Within rev-vdW-DF2, Nb(CH₃)₃Cl₂* → Nb(CH₃)₃Cl* + Cl* on the Si-terminated NbSi₂(101̄2) surface (remark: the barrier may be too low, as DFT didn't follow the whole path) is found to have a breaking Nb-Cl bond distance at the TS of 3.38 Å, a ν‡ (magnitude of the imaginary frequency, fixed slab) of 85 cm⁻¹, a Q_ads^TS (Bader, net) of -1.23 e and a zero-point energy correction to the forward activation energy of -0.05 eV.